Simulation summary

According to rev-vdW-DF2, solid Sr(C14H23)2(thf) (C14H23 has SMILES CC(C)c1cc(C(C)C)c(C(C)C)[cH-]1) (molecular crystal, space group C2/c, 2 formula units per primitive cell) (remark: this method missed its lab check on differences between like compounds; probably too high, as the crystal has no thermal expansion or disorder) has a molar sublimation entropy Δ_subS_m(298 K, 1 bar) of 286 J/(mol K).
According to rev-vdW-DF2, solid Cr(C6H6FN)(CO)3 (C6H6FN has SMILES Nc1ccc(F)cc1) (molecular crystal, space group Pnma, 4 formula units per primitive cell) (remark: this method missed its lab check on differences between like compounds; probably too high, as the crystal has no thermal expansion or disorder; a very soft mode may overstate the entropy and pressure) has a molar sublimation entropy Δ_subS_m(298 K, 1 bar) of 226 J/(mol K).
At the rev-vdW-DF2 level, solid Cu(C5H2F7N2)2 (C5H2F7N2 has SMILES N=C(C(F)=C([NH-])C(F)(F)F)C(F)(F)F) (molecular crystal, space group P-1, 4 formula units per primitive cell) (remark: this method missed its lab check on differences between like compounds; probably too high, as the crystal has no thermal expansion or disorder) shows a molar sublimation entropy Δ_subS_m(298 K, 1 bar) of 242 J/(mol K).
According to rev-vdW-DF2, solid C3H12BN (SMILES [BH3-][NH2+]CCC) (molecular crystal, space group P21/c, 4 formula units per primitive cell) (remark: this method missed its lab check on differences between like compounds; probably too high, as the crystal has no thermal expansion or disorder) has a molar sublimation entropy Δ_subS_m(298 K, 1 bar) of 184 J/(mol K).
At the rev-vdW-DF2 level, Pt2(CO)2Cl4 sublimation (molecular crystal, space group P42/m, 2 formula units per primitive cell) (remark: this method missed its lab check on differences between like compounds; probably too high, as the crystal has no thermal expansion or disorder) shows a molar sublimation entropy Δ_subS_m(298 K, 1 bar) of 216 J/(mol K).